free-standing ZrO2 slab (parent phase: tetragonal P42/nmc, orientation: (101), cation layers: 6), indexed on a 3.6 × 3.6 × 5.2 Å cell, 1×2 cell, bare, doped with 2 Y for Zr and 1 O vacancy per 91 Å² cell, dopants in the middle layers
functional: one-shot HSE06 on r²SCAN+rVV10 orbitals and geometries
remark: not checked against measurements
solution energy relative to bixbyite Y2O3 and monoclinic ZrO2: -0.012 eV per Y

solid Sn(tBu)Cl3, 2 formula units per primitive cell of the P21/m molecular crystal
functional: r²SCAN+rVV10//rev-vdW-DF2
remark: the same calculation in rev-vdW-DF2 missed its lab check on differences between like compounds
E_sub (no ZPE or thermal corrections): 87.9 kJ mol⁻¹
heat of sublimation at 298 K: 83.4 kJ mol⁻¹

amorphous In-Ga-Zn oxide (In:Ga:Zn = 2:1:2), O atom (bonded to 1 In, 1 Ga and 2 Zn; 2.56 Å from the defect) at an O vacancy (charge +2; the missing O was bonded to 2 In, 1 Ga and 1 Zn; nearest metals Ga at 2.1 Å, Zn at 2.4 Å, In at 2.4 Å, In at 2.6 Å and Ga at 3.2 Å)
functional: LAK on r²SCAN geometries
remark: such values missed their lab check; a learned potential made the glass
¹⁷O QCC (C_Q): 1.42 MHz

free-standing rock-salt (Fm-3m) MgO(100) slab with 8 cation layers, 2×2 cell, with 1 × (O replaced by 2 F) on each face per 35 Å² cell
functional: r²SCAN+rVV10
remark: not checked against measurements
layer-averaged cation Bader charge (cation layer 1 from the surface, mean of top and bottom): 1.69 e
layer-averaged cation Bader charge (cation layer 2 from the surface, mean of top and bottom): 1.67 e
layer-averaged cation Bader charge (cation layer 3 from the surface, mean of top and bottom): 1.67 e
layer-averaged cation Bader charge (cation layer 4 from the surface, mean of top and bottom): 1.67 e

non-polar Pbcn phase of HfO2 with 3.12% of the cations replaced by Ba and 1.56% of the O sites vacant for charge compensation, εxx = εyy = +3% referred to the polar phase's (111) plane, this phase's own lowest-energy orientation, one SQS realization, Hf31BaO63
functional: r²SCAN+rVV10
remark: not checked against measurements
energy referenced to the polar Pca21 film: 27.7 meV per formula unit

GaN (P63mc), Te substituting for N at the I2 intrinsic stacking fault on (0001), in the q = +1 charge state
functional: r²SCAN
remark: not checked against measurements
dopant segregation energy at the site closest to the fault plane, taken from the side of the polar fault with the lower dopant energy, negative values meaning segregation is favored: -0.034 eV
minimum segregation energy over sites near the planar fault, for the side of the polar fault on which the defect has the lower energy, negative if bound to the fault: -0.048 eV

surface-bound CH3C(CH2)CH2 on aluminum-terminated Al3Ta(110)
functional: rev-vdW-DF2
q_Bader(ads): -0.83 e
ΔΦ upon adsorption (1 adsorbate per 1.4 nm²): -0.22 eV
largest harmonic frequency of the adsorbed species: 3080 cm⁻¹

N dopant at the O site of amorphous In-Zn-O with cation ratio In:Zn = 1:5, O site originally coordinated by two Zn at 1.98 and 2.01 Å and two In at 2.16 and 2.23 Å
functional: r²SCAN
remark: a learned potential made the glass; not checked against measurements, and a related check on crystals missed; the RPA puts such levels lower in energy; one site in one model
(−/+) thermodynamic transition level below the conduction band edge: 0.56 eV

free pair of neutral neon and lead atoms, lowest electronic state found, relative to the separated-atom limit
functional: scalar-relativistic MP2
remark: not checked against measurements
interatomic potential at 0.8 Å: 261.7 eV

aqueous-phase Zn–O bond scission by HBr in the Zn(OH)(H2O)2–OZn(OH)(H2O)2 cluster model of In-, Ga-, Zn- or Sn-based oxides (IGZO, ITO, etc.), with 3 extra waters treated explicitly, 1 mol L⁻¹ preassembled etchant, metal first coordinates the incoming group
functional: r²SCAN-D4/SMD//B3LYP-D4
remark: this method missed its lab check; the change with temperature is unreliable; the metal has fewer neighbors than in many solids, so may react far more easily than its film; the metal may hold too few waters; ωB97M-V's barriers on metals are below measured ones; forms with a further bridge, which can be much lower, were left out
lg(k/s⁻¹) per bond from Eyring theory at 80 °C and c(preassociated etchant) = 1 mol/L: 7.5

Si3Ge (P-4m2) doped with 1.9×10²⁰ cm⁻³ phosphorus (1.56% of the Ge sites), ordered alloy, neutral dopants in a periodic supercell, undoped r2SCAN lattice parameters, without SOC
functional: TASK on r²SCAN geometries
remark: not checked against measurements; the sampled k-points may miss some valleys
EF relative to the CB edge (undoped host, equal number of excess electrons, jellium countercharge): 0.269 eV

InMe3 adsorbed on dried amorphous SiO2, with strained, exposed Si and 1.4 free OH per nm², molecular adsorption, coverage 0.69 nm⁻²
functional: r²SCAN+rVV10
remark: this method missed its lab check; one small patch, and a learned potential made the glass; the surface is metastable, as it has a lower form; at best metastable, as a reacted form is lower in r2SCAN+rVV10
adsorption energy E_ads (negative = exothermic): -0.84 eV

Si(001)-(2×1) surface terminated with hydrogen except at the reaction site, band of the symmetric C-H stretch of CH3 bonded to Ge (one mode per cell) at the reacting site after the step SiH3CH3(g) → SiH3* + CH3* (at the two atoms of one dimer (bare Ge and bare Ge)), cell area 2.4 nm²
functional: r²SCAN+rVV10
remark: not checked against measurements; this method's intensities are noisy on Si and Ge, and weak ones by twofold or more; the product may have lower forms
infrared band strength per cell for out-of-plane polarisation: 2.4 km/mol

Cl⁻ + BaCl⁺ ion-pair channel of gas-phase BaCl2 under electron impact
functional: r²SCAN-D4//ωB97X-D3(BJ)
remark: not checked against measurements
thermochemical threshold Eth(0 K): 6.37 eV

reaction Mo(acac)* + O* → Mo(CH3C(O)CC(CH3)O)* + OH* on Mo(110), acac: acetylacetonate
functional: RPBE//rev-vdW-DF2
remark: this method puts whole depositions too far uphill
reaction energy at infinite separation of the adsorbed species: 0.70 eV

alpha-Al2O3 (R-3c), vacancy of Al, net spin 3 μB at charge 0 and 2 μB at charge -1
functional: r²SCAN
remark: the spin is unsure; such values missed their lab check
lattice relaxation energy in charge state 0, starting from the relaxed structure of charge state -1: 0.60 eV
Huang–Rhys factor on the q = 0 potential energy surface, starting from the q = -1 structure: 7.4
ħω_eff, charge state q = 0, along the 0/-1 configuration coordinate: 55 meV
lattice relaxation energy in charge state -1, starting from the relaxed structure of charge state 0: 0.65 eV
Huang–Rhys factor on the q = -1 potential energy surface, starting from the q = 0 structure: 8.0
ħω_eff, charge state q = -1, along the 0/-1 configuration coordinate: 58 meV

added Cu atom in a-SiBCN (8% H), charge state +1, EF at midgap, averaged over the lowest-energy site of each cell
functional: r²SCAN
remark: not checked against measurements; the glass is a bond-switching model; the guest binds to a flaw of the glass in some cells; the glass settled further in some cells
insertion energy relative to bulk Cu: 0.75 eV
solution energy relative to a free Cu atom: -3.15 eV

the gas-phase reaction Al(OEt)3 → Al(OH)(OEt)2 + C2H4
functional: ωB97M-V//PBE0-D3(BJ)
remark: not checked against measurements
reaction enthalpy at 298 K: 51.2 kJ mol⁻¹
G(products) − G(reactants) at 298 K and 1 bar: 1 kJ mol⁻¹
G(products) − G(reactants) at 500 K and 1 bar: -35 kJ mol⁻¹
G(products) − G(reactants) at 700 K and 1 bar: -72 kJ mol⁻¹

aqueous Si-Si bond oxidation reaction Si(OH)3-SiH3 + H2O2 (cluster model of silicon), 4 extra explicit H2O, [etchant] = 1 M, multistep oxidation, not the lowest path found
functional: ωB97M-V/SMD//B3LYP-D4
remark: this method missed its lab check
free energy of activation ΔG_act (25 °C, max. rise from reactants or any prior minimum): 99.0 kJ mol⁻¹

clean a-InGaZnO4 slab, Si atom (bonded to 2 H and 2 Cl) of intact adsorbed SiH2Cl2, coverage 0.86 × 10¹⁴ cm⁻²
functional: r²SCAN on r²SCAN+rVV10 geometries
remark: one small patch, and a learned potential made the glass; at best metastable, as a reacted form is lower
ground-state q_Bader(Si): 2.71 e
Si Bader charge (core-hole state, incl. hole charge): 1.84 e
Bader electrons gained by the adsorbate upon core-hole creation (overestimates the charge transfer): 0.18

IrF* → Ir* + F* on O-precovered Ir(211) (11.0 O/nm²), surface cell area 1.09 nm²
functional: harmonic transition-state theory on optB88-vdW//rev-vdW-DF2
remark: the same calculation in rev-vdW-DF2 missed its lab check on clean surfaces' barriers; the layer rearranges into a higher form than its reference, and a lower one may exist; the barrier may be too high, as the path starts above the reactants' lowest state; the search may have missed a lower arrangement of the layer
log₁₀ of the forward rate constant kf (s⁻¹) at 200 °C: 7.5
log₁₀ of the forward rate constant kf (s⁻¹) at 300 °C: 8.2
log₁₀ of the forward rate constant kf (s⁻¹) at 400 °C: 8.8

zircon-type HfSiO4, silicon on the hafnium site (Si_Hf), charge 0, atom: O with 1 Si at 1.59 Å and 1 Hf at 1.99 Å, 3.0 Å from the defect
functional: PBEsol ΔSCF on r²SCAN geometries
remark: such values missed their lab check
O 1s binding energy shift with respect to the pristine bulk: -0.89 eV

reaction of adsorbed Al(C2H5) with adsorbed H to give adsorbed Al and adsorbed C2H6 on the Al/Ir-terminated (110) surface of IrAl
functional: rev-vdW-DF2
remark: this method puts whole depositions too far uphill
reaction energy at infinite separation of the adsorbed species: 0.78 eV

Al(acac)I2* → AlI2* + acac* on the Al/Rh-terminated RhAl(110) surface, acac: acetylacetonate
functional: r²SCAN+rVV10//rev-vdW-DF2
remark: this method puts whole depositions too far uphill; an adsorbate has partly split; a pose with a barely broken bond is lower
reaction energy at infinite separation of the adsorbed species: 1.81 eV